First-principles data

| crystal | system | theory | remark | result |
|---|---|---|---|---|
| bare Ru(0001) | reaction HfCp(OMe)3 → C8H13HfO3* + H* (by C-H scission; HfCp(OMe)3 = (cyclopentadienyl)trimethoxohafnium) at a full inhibitor layer of aniline (bound by aniline → C6H6N* + ½ H2; 1.9 per nm²), less one molecule per cell,, 1.57 nm² cell | optB88-vdW//r²SCAN+rVV10 | not checked against measurements | energy of the transition state with respect to the separated reactants -1.01 eV; Ea from the adsorbed state 0.53 eV; transition-state energy difference between the inhibited and uninhibited surfaces (inhibited − uninhibited, each at its best site) 0.80 eV; reaction energy before product desorption, relative to the separated reactants -2.07 eV |
| clean (100)-oriented TiN surface | reaction RuO4 → RuO3* + O* at a full inhibitor layer of benzotriazole (bound by benzotriazole → C6H4N3* + ½ H2; 5.0 per nm²), A = 1.78 nm² per cell | rev-vdW-DF2//r²SCAN+rVV10 | not checked against measurements; the top may be a constrained point on the way into the layer | energy of the transition state with respect to the separated reactants 2.47 eV; transition-state energy difference between the inhibited and uninhibited surfaces (inhibited − uninhibited, each at its best site) 8.09 eV |
| non-crystalline SiO2 with 4.1 surface OH groups per square nanometer | reaction [C5H13O2Si]* + Ru(tmm)(CO)3 → [C5H13O2Si]Ru(tmm)(CO)2* + CO (Ru(tmm)(CO)3 = tricarbonyl(trimethylenemethane)ruthenium) at a full inhibitor layer of trimethoxy(propyl)silane (bound by Si(nPr)(OMe)3 + H* → SiC5H13O2* + CH4O; 2.8 per nm²), less one molecule per cell,, A = 1.45 nm² per cell | HSE06-D3(BJ)//r²SCAN+rVV10 | not checked against measurements; an unconfirmed saddle; one patch of a glass that a learned potential made; the slab has a lower form | energy of the transition state with respect to the separated reactants 1.37 eV; Ea from the adsorbed state 2.21 eV |
| CaMgSi2O6 (amorphous) | reaction Si-O + H2O → Si-OH + H-O of one molecule with one Si-O bond, single 1.7 Å bond picked for low TS energy, attacked Si 5-fold coordinated by O, leaving O 2-fold coordinated by Si, bond angle at that O 126° | PBE0-D3(BJ) on r²SCAN+rVV10 geometries | barely checked against measurements; a learned potential made the glass; other bonds change too; probably about 0.2 eV too low, to judge by coupled cluster on molecules; the search is unsure in glasses with a metal | energy of the activated complex relative to the free gas and the bare glass -0.13 eV |
| amorphous Si3N4 surface with 4.3 NH2 nm⁻² and 4.3 NH nm⁻² | reaction [C5H9O2]* + Mo(CO)6 → [C5H9O2]Mo(CO)5* + CO at a full inhibitor layer of pivalic acid (bound by tBuCOOH + NH2* → C5H9O2* + NH3; 3.4 per nm²), less one molecule per cell,, A = 1.16 nm² per cell | optB88-vdW//r²SCAN+rVV10 | not checked against measurements; its edge-sharing tetrahedra may be unusually reactive; one patch of a glass that a learned potential made; the slab has a lower form | energy of the transition state with respect to the separated reactants 0.59 eV; Ea from the adsorbed state 1.40 eV; reaction energy before product desorption, relative to the separated reactants 0.21 eV; overall reaction energy, separated reactants to separated products 0.23 eV |
| clean Cu(111) | reaction Hf(MeCp)2Me(OMe) → Hf(MeCp)2(OMe)* + Me* (Hf(MeCp)2Me(OMe) = methoxo(methyl)bis(methylcyclopentadienyl)hafnium) at a full inhibitor layer of acetic acid (bound by AcOH → C2H3O2* + ½ H2; 6.7 per nm²), A = 1.48 nm² per cell | rev-vdW-DF2//r²SCAN+rVV10 | not checked against measurements; a higher saddle may lie on the way; a lower path may exist; an unconfirmed saddle; its electronic state is in doubt; the inhibitors move aside, over an unknown barrier | energy of the transition state with respect to the separated reactants 2.37 eV; Ea from the adsorbed state 2.89 eV; transition-state energy difference between the inhibited and uninhibited surfaces (inhibited − uninhibited, each at its best site) 2.66 eV |
| clean W(110) | reaction Mo(NtBu)2(NMe2)2 → Mo(NtBu)(NMe2)2* + NtBu* (Mo(NtBu)2(NMe2)2 = bis(tert-butylimido)bis(dimethylamido)molybdenum) at a full inhibitor layer of butanethiol (bound by BuSH → C4H9* + S* + ½ H2; 2.7 per nm²), A = 1.48 nm² per cell | optB88-vdW//r²SCAN+rVV10 | not checked against measurements; from a constrained structure, not a true saddle; the inhibitors move aside, over an unknown barrier | energy of the transition state with respect to the separated reactants 1.07 eV; Ea from the adsorbed state 2.19 eV; transition-state energy difference between the inhibited and uninhibited surfaces (inhibited − uninhibited, each at its best site) 5.56 eV |
| Mo native oxide, modeled as a-MoO3 with 4.1 OH/nm² | reaction Mo(NtBu)2(NMe2)2 → Mo(NtBu)2(NMe2)* + NMe2* (Mo(NtBu)2(NMe2)2 = bis(tert-butylimido)bis(dimethylamido)molybdenum), A = 1.46 nm² per cell | optB88-vdW//r²SCAN+rVV10 | r2SCAN+rVV10 missed its lab check on barriers; from a constrained structure, not a true saddle; one patch of a glass that a learned potential made | energy of the transition state with respect to the separated reactants -1.01 eV |